compound  symmetry  method  hole eff. mass (directional harmonic avg.) [m_0]
hexagonal Ga$_2$AlN$_3$  P6$_3$mc, #186  mBJ  0.700
BaBeTe2  R-3m  DFT (LDA)  0.187